Simulation summary

At the PBEsol on r2SCAN+rVV10 geometries level, a freestanding (112)-oriented tetragonal ZrO₂ (P42/nmc) thin film with a thickness of 6 cation layers (indexed on a 3.6 × 3.6 × 5.2 Å cell, bare, held to its symmetry) (remark: not checked against measurements; keeps its phase only while its symmetry is held) shows a surface energy (mean of both faces) of 1.57 J m⁻², a ΔE_tot w.r.t. the bulk P21/c phase of 681.5 meV per cation and a vacuum-level difference ΔE_vac between the two sides (absolute value) of 0.00 eV.
At the PBEsol on r2SCAN+rVV10 geometries level, a free-standing (010) film of 6 cation layers cut from monoclinic (P21/c) HfO2 (with 4 H2O taken up on each face per 26 Å² cell) (remark: the same calculation in r2SCAN+rVV10 missed its lab check) shows a surface energy (mean of both faces, relative to the crystal and free H2O at 0 K) of -1.14 J m⁻² and a [E(slab + n H₂O) − E(bare slab) − n E(H₂O)]/n of -1.077 eV.
At the LDA on r2SCAN+rVV10 geometries level, a free-standing (101) film of 5 cation layers cut from monoclinic (P21/c) Hf0.5Zr0.5O2 (Hf and Zr in alternate planes, bare) (remark: not checked against measurements) shows a surface energy (mean of both faces) of 1.95 J m⁻², a ΔE_tot w.r.t. the bulk P21/c phase of 999.2 meV per cation and a vacuum-level difference ΔE_vac between the two sides (absolute value) of 0.66 eV.